Crystal & Case & Functional & Remark & σ$_{ion}$ (total, electron impact, 50 eV) [Å²] & σ$_{ion}$ (total, electron impact, 70 eV) [Å²] & σ$_{ion}$ (total, electron impact, 100 eV) [Å²] & σ$_{ion}$ (total, electron impact, 200 eV) [Å²] & σ$_{ion}$ (total, electron impact, 500 eV) [Å²] & σ$_{ion}$ (total, electron impact, 1000 eV) [Å²] \\
\hline
gaseous Hf(vinyl)(NMe2)3 & name: tris(dimethylamido)(vinyl)hafnium & binary-encounter-Bethe (BEB) theory on Hartree-Fock orbitals with an ωB97M-V threshold & not checked against measurements & 30.9 & 32.8 & 32.0 & 25.4 & 14.9 & 9.02 \\
gaseous GeMe2(SiH3) & name: dimethyl(silyl)germanium & binary-encounter-Bethe (BEB) theory on G0W0 levels//ωB97X-D3(BJ) & not checked against measurements & 15.3 & 15.4 & 14.4 & 10.7 & 5.97 & 3.54 \\
gaseous WCl(NH2) & name: amidochlorotungsten & binary-encounter-Bethe (BEB) theory on G0W0 levels//ωB97X-D3(BJ) & not checked against measurements; a ground state's spin is unsure & 12.7 & 13.0 & 12.3 & 9.55 & 5.51 & 3.32 \\
gaseous ZrF2(NH2) & name: amidodifluorozirconium & binary-encounter-Bethe (BEB) theory on G0W0 levels//ωB97X-D3(BJ) & not checked against measurements & 8.82 & 9.67 & 9.78 & 8.30 & 5.17 & 3.22 \\
gaseous Hf(NMe2)3(NEtMe) & name: tris(dimethylamido)(ethylmethylamido)hafnium & binary-encounter-Bethe (BEB) theory on G0W0 levels//ωB97X-D3(BJ) & not checked against measurements & 41.7 & 43.8 & 42.3 & 33.3 & 19.4 & 11.7 \\
gaseous Zr(NMe2)3 & name: tris(dimethylamido)zirconium & binary-encounter-Bethe (BEB) theory on G0W0 levels//ωB97X-D3(BJ) & not checked against measurements & 31.4 & 32.8 & 31.6 & 24.7 & 14.4 & 8.67 \\
gaseous Si(NEt2) & name: (diethylamido)silicon & binary-encounter-Bethe (BEB) theory on G0W0 levels//ωB97X-D3(BJ) & not checked against measurements & 17.6 & 18.1 & 17.3 & 13.3 & 7.65 & 4.60 \\
gaseous Sc(MeCp) & name: (methylcyclopentadienyl)scandium & binary-encounter-Bethe (BEB) theory on G0W0 levels//ωB97X-D3(BJ) & not checked against measurements & 19.9 & 20.4 & 19.4 & 15.0 & 8.68 & 5.24 \\
gaseous Zr(NMe2)3(OSiH3) & name: tris(dimethylamido)(siloxo)zirconium & binary-encounter-Bethe (BEB) theory on Hartree-Fock orbitals with an ωB97M-V threshold & not checked against measurements & 30.6 & 32.7 & 32.0 & 25.6 & 15.1 & 9.14 \\
gaseous LaEt2(NH2) & name: amidodiethyllanthanum & binary-encounter-Bethe (BEB) theory on Hartree-Fock orbitals with an ωB97M-V threshold & not checked against measurements & 19.4 & 20.3 & 19.5 & 15.2 & 8.78 & 5.28 \\
gaseous Rh(allyl)3 & name: tris(allyl)rhodium & binary-encounter-Bethe (BEB) theory on G0W0 levels//ωB97X-D3(BJ) & not checked against measurements & 31.7 & 33.0 & 31.8 & 25.0 & 14.6 & 8.84 \\
gaseous Y(iPr-fmd)3 & name: tris(N,N'-diisopropylformamidinato)yttrium & binary-encounter-Bethe (BEB) theory on Hartree-Fock orbitals with an ωB97M-V threshold & not checked against measurements & 64.6 & 69.2 & 67.8 & 54.3 & 32.0 & 19.4 \\
gaseous ZrCpF2 & name: (cyclopentadienyl)difluorozirconium & binary-encounter-Bethe (BEB) theory on G0W0 levels//ωB97X-D3(BJ) & not checked against measurements & 16.7 & 18.0 & 18.0 & 14.8 & 8.97 & 5.51 \\